First-principles data

Q: What does r²SCAN+rVV10 give for NbOI$_{2}$-structured NbOI$_{2}$ in the monolayer limit (at +2% strain along the halogen-bridged axis with the other axis held, relaxed from a polar start) (remark: not checked against measurements)?
A: The shortest Nb-O distance (Nb with 6 neighbors) is 1.84 Å, the longest Nb-O distance (Nb with 6 neighbors) is 2.05 Å, the shortest Nb-I distance (Nb with 6 neighbors) is 2.78 Å and the longest Nb-I distance (Nb with 6 neighbors) is 2.91 Å.